At the PET-MAD-S 1.6+D3(BJ) (machine-learned potential) level, SrCa<sub>5</sub>S<sub>6</sub> (C2/m) shows a cell volume per atom of 23.5 Å³/atom.

According to optB88-vdW, the neutral point defect Se<sub>Ge</sub> (site 2 of 3) in Ge<sub>3</sub>Sb<sub>2</sub>Se<sub>2</sub>Te<sub>4</sub> (Cm) (33-atom supercell, referenced to the pure elements) (remark: doubtful: it includes the strain energy of another functional's geometry) has an energy of formation of 1.23 eV.

At the r2SCAN+SOC level, HfCuGe<sub>2</sub> (P4/nmm) shows a density of electronic states g(E) within roughly 0.2 eV on either side of the Fermi level of 0.367 states/eV per atom.

At the r2SCAN+D3(BJ)-ATM level, a (010)-oriented surface of wolframite-type GaNbO<sub>4</sub> (16.7 Å slab) shows a calculated direct gap E<sub>g</sub>,dir of 3.365 eV.

According to vdW-DF3-opt1, the (001) surface of V3Ru (Cmcm) (6.3 Å film) (remark: doubtful: it includes the strain energy of another functional's geometry) has a surface energy of 3.20 J/m².

At the TASK level, TlAsP<sub>2</sub>Se<sub>6</sub> (P2<sub>1</sub>) shows a calculated energy gap of 2.37 eV.

At the LDA level, the point defect Cl<sub>Se</sub> (site 3 of 3) in Zn<sub>8</sub>Se<sub>3</sub>Te<sub>5</sub> (P3m1) (sublattice concentration 1/9) shows a calculated energy separation between the highest filled and lowest empty states of 0.000 eV.

According to PBEsol, a (11-20)-oriented surface of LiAuC<sub>2</sub> (P-6m2) (13.1 Å slab) has an ionization potential (IP) of 5.94 eV.

According to optPBE-vdW, a (010)-oriented surface of Y<sub>3</sub>Ir (Pnma) (4.6 Å slab) has an electron work function of 2.95 eV.

At the r2SCAN level, a (10-10)-oriented surface of CaMgCu (P-62m) (13.0 Å slab) (remark: doubtful) shows a density of electronic states g(E) within roughly 0.2 eV on either side of the Fermi level of 0.610 states/eV per atom.

According to PBEsol, a neutral Zn vacancy (site 1 of 2) in MgHgZn2Te4 (P3m1) (32-atom cell) has a calculated largest gap near E<sub>F</sub> of 0.688 eV and a calculated energy separation between the highest filled and lowest empty states of 0.000 eV.

At the MACE-MPA-0 (machine-learned potential) level, Sr<sub>2</sub>UAg<sub>2</sub>S<sub>5</sub> (C2/m) shows an isotropic shear modulus μ (Hill approximation) of 20.84 GPa, a VRH-averaged elastic modulus E of 54.07 GPa, an ω<sub>max</sub>(Γ) of the simulation cell of 269.2 cm⁻¹, a Voigt-Reuss-Hill Poisson ratio ν<sub>VRH</sub> of 0.297, a longitudinal wave velocity of the polycrystalline aggregate of 3.645 km/s and a transverse sound velocity v<sub>t</sub> of the polycrystalline aggregate of 1.959 km/s.

According to PBEsol, Sr<sub>9</sub>Al<sub>8</sub>SnSi<sub>18</sub> (P1) (intermediate pair) has a density of electronic states g(E) within roughly 0.4 eV on either side of the Fermi level of 0.239 states/eV per atom.

At the r2SCAN+rVV10 level, Pd<sub>5</sub>SnSe (P4/mmm) shows a density of electronic states g(E) within roughly 0.4 eV on either side of the Fermi level of 0.535 states/eV per atom.

According to BEEF-vdW, a (10-10)-oriented surface of MnCuGa (P6<sub>3</sub>/mmc) (10.6 Å slab) has a density of electronic states g(E) within roughly 0.2 eV on either side of the Fermi level of 0.656 states/eV per atom, a spin polarization near the Fermi level of -44.33 % and a highest spin moment of any atom of 3.468 μB.

According to PBEsol, ZrTiN (Pmmn) has a cell volume per atom of 14.1 Å³/atom.